Calculated properties

Crystal  Symmetry  System  Method  Remark  Mean strain normal to the load axis [%]
GdAlO3  R-3c  +3% uniaxial strain along [1-100]  PBE  doubtful: the cells may differ in a second way, such as a distortion that only some of them made, so their differences needn't come from the stated change  -0.623
tetragonal SrRuO3  I4/mcm  +3% uniaxial strain along [110]  PBE  -  -0.732
Hf1 O3 Sr1  P4/mbm  -1.5% uniaxial strain along [110]  r²SCAN  -  0.258
Al1 C1 Hf1 Ta1  P-3m1  +1.2% uniaxial strain along [0001]  PBE  -  -0.279
Mn2STe  R-3m  -1.2% uniaxial strain along [0001]  PBEsol  -  0.259
SnSi7C8  P3m1  -3% uniaxial strain along [11-20]  PBE  -  0.440
SrSnO3  R-3  -2% uniaxial strain along [0001]  PBEsol  -  0.447
1T-HfS2  -  +1% uniaxial strain along [11-20]  PBE+D3(BJ)  -  -0.173
C1 N1 Ti2  R-3m  -2.4% uniaxial strain along [1-100]  PBE  -  0.533
Co1 Ni1 O2  R-3m  +0.75% uniaxial strain along [0001]  PBEsol  -  -0.343
Ge2 Hf1 O8 Zr1  I-4  -4.5% uniaxial strain along [001]  PBEsol  -  1.157
RuO2  P42/mnm  -1% uniaxial strain along [001]  PBEsol  -  0.384
Ge1 Mg4 O8 Si1  P3m1  +0.8% uniaxial strain along [0001]  r²SCAN  -  -0.191
Ag1 Al1  R-3m  +0.8% uniaxial strain along [0001]  PBE  -  -0.238
SrC2-I  -  +2% uniaxial strain along [001]  PBE  -  -0.294
6H-BaTiO3  -  +1% uniaxial strain along [0001]  PBE  -  -0.219
Ca1 Cu2 Sb2 Sr1  P-3m1  -1% uniaxial strain along [0001]  PBE  -  0.149
Mo1 S8 Sn1 W2  P3m1  -3% uniaxial strain along [11-20]  r2SCAN+D3(BJ)  -  0.619
Al2 O3  R3m  -0.75% uniaxial strain along [11-20]  PBE  -  0.250
As2 B3 Sb1  P3m1  -1.6% uniaxial strain along [0001]  PBEsol  -  0.213
C2 Si1 Zr1  P63mc  -0.75% uniaxial strain along [0001]  r²SCAN  -  0.192
Mo1 Ru6 W1  P-6m2  +1% uniaxial strain along [0001]  PBE  -  -0.241
Ca1 O3 Os1  I4/mcm  +2.25% uniaxial strain along [110]  PBE  -  -0.550
Ni1 Pt3 Te4  R3m  -3.6% uniaxial strain along [11-20]  rev-vdW-DF2  -  1.464
Cu1 Ga1 O2  R3m  +0.5% uniaxial strain along [1-100]  PBEsol  -  -0.219
Ag1 Cl6 Rb2 Sc1  P4/mmm  +2% uniaxial strain along [110]  PBEsol  -  -0.416
Cd2 Pt1 Zn1  P4/mmm  -1% uniaxial strain along [001]  PBEsol  doubtful  0.607
Co1 Ga2 Mn1  I4/mmm  -1.5% uniaxial strain along [001]  PBEsol  -  0.587
Mn2ZnAl  P4/mmm  +1.6% uniaxial strain along [001]  PBEsol  -  -0.541
Mo1 S3 Se1 W1  P3m1  +1.5% uniaxial strain along [1-100]  PBE+D3(BJ)  -  -0.260
Eu2 S1 Te1  P4/mmm  -1% uniaxial strain along [001]  PBE  -  0.072
alpha-Cr2O3  -  -1.5% uniaxial strain along [0001]  PBEsol  -  0.643